Computed values

Q: What does DFT (PBE) give for SbTi$_{7}$ (space group Im-3m, #229)?
A: The volume is 17.6 Å³/atom.

Task: estimate the DFT (PBE) result for B$_{2}$IrTa$_{2}$ (space group Cmmm, #65) (spin polarization neglected).
Answer: formation energy -0.71 eV/atom

Q: What does HSE06 hybrid DFT give for LaMg$_{3}$P$_{3}$ (space group P6$_{3}$/mmc, #194)?
A: The calculated least direct gap is 1.93 eV.

Task: estimate the r2SCAN+rVV10 result for Sc(OH)2Br (space group P-3m1).
Answer: volume 14.5 Å³/atom

Q: What does HSE06+D3 give for Li2ZrF6 (space group R-3)?
A: The formation energy is -3.47 eV/atom.

Q: What does r2SCAN meta-GGA give for NaLuMnSc2F12 (space group P1)?
A: The energy above competing phases is 45 meV/atom.

Task: estimate the r2SCAN meta-GGA result for CeGeSc (space group I4/mmm, #139).
Answer: net magnetic moment 0.68 μB/atom

Q: What does r2SCAN meta-GGA give for Fe2PdSi (space group F-43m)?
A: The volume is 12.6 Å³/atom.

Experimentally, CdSb (Pbca) has a density of 6.66 g/cm³.
Task: estimate the r2SCAN+rVV10 result for CdSb (space group Fm-3m, #225).
Answer: density 7.40 g/cm³, energy above competing phases 161 meV/atom, cohesive energy 1.97 eV/atom and states at Fermi level 0.52 per eV per atom

Task: estimate the HSE06 hybrid DFT result for BeCaF$_{4}$ (space group I4$_{1}$/amd, #141).
Answer: volume 12.2 Å³/atom

Q: What does DFT-LDA give for Hf$_{7}$O$_{20}$Sn$_{3}$ (space group Pc, #7) (compare: mixture)?
A: The volume in LDA is 11.29 Å³ per atom and the formation energy in LDA is -3.268 eV per atom.

Task: estimate the r2SCAN+rVV10 result for ClCrF (space group Pmmn, #59).
Answer: volume 18.1 Å³/atom

Q: What does HSEsol give for Br$_{2}$CaCs$_{2}$I$_{2}$ (space group I4/mmm, #139)?
A: The calculated least direct gap is 5.17 eV, the calculated band gap with spin-orbit coupling is 4.84 eV, the density is 3.95 g/cm³ and the energy above competing phases is -7 meV/atom.

Q: What does r2SCAN+U give for AlFeO$_{6}$Sc$_{2}$ (space group P-6m2, #187)?
A: The density is 4.12 g/cm³ and the energy above competing phases is 33 meV/atom.

Task: estimate the DFT (PBE) result for Gd$_{4}$CH$_{2}$Se$_{3}$ (space group P6$_{3}$/mmc, #194).
Answer: volume 18.8 Å³/atom

Q: What does r2SCAN meta-GGA give for Ir$_{2}$La$_{3}$Li$_{3}$O$_{12}$ (space group P1, #1)?
A: The formation energy is -2.27 eV/atom.

Task: estimate the r2SCAN meta-GGA result for EuNi$_{2}$ (space group P6$_{3}$/mmc, #194).
Answer: formation energy -0.12 eV/atom

Task: estimate the HSE06+D3 result for ClI$_{3}$O$_{3}$S (space group P2$_{1}$, #4).
Answer: formation energy -0.56 eV/atom

Q: What does r2SCAN with spin-orbit coupling in second variation give for Ta4MnFe3 (space group P4/mmm)?
A: The orbital moment of the most magnetic atom in r2SCAN is 0.045 μB.

Task: estimate the r2SCAN meta-GGA result for Al$_{4}$ScTi (space group F-43m, #216).
Answer: density 3.28 g/cm³, energy above competing phases 52 meV/atom, cohesive energy 4.30 eV/atom and states at Fermi level 0.42 per eV per atom

Q: What does DFT (PBE) give for MoNi$_{6}$Rh$_{2}$ (space group P-31m, #162)?
A: The formation energy is 0.02 eV/atom.

Task: estimate the HSE06 hybrid DFT result for hexagonal elpasolite Cs$_{2}$F$_{6}$GaNa.
Answer: calculated least direct gap 8.66 eV

Q: What does DFT (PBE) give for B$_{4}$CrHo (space group Cmmm, #65) (remark: 4f levels left out)?
A: The calculated band gap is 0.00 eV.

Task: estimate the r2SCAN meta-GGA result for TmMg3 (space group Pm-3m).
Answer: density of Tm d states at the Fermi level 1.98 per eV per Tm atom